Ti→Co substitution at the coincident-site-lattice interface of C54 TiSi2(001) and TaN(0001) (WC type, Ta-terminated), 1 solute per 1.38 nm², 7:19 surface-cell coincidence, twist 4.2°, TaN strain -1.2% and -1.8%, axes set so that a < b < c by DFT (r2SCAN) (remark: not checked against measurements; an idealized interface, with no sites tried inside the TaN; may depend strongly on the coverage; the host has moments that may be an artifact; the fracture surfaces are metastable; the conductor would break within itself first) → surface segregation energy from a substitutional site in bulk TiSi2 to the TaN fracture surface (negative if favorable) -0.74 eV